Mg₅Zr₃ (I4/mmm) | PET-OMAD-S (machine-learned potential) | bulk modulus K: 60 GPa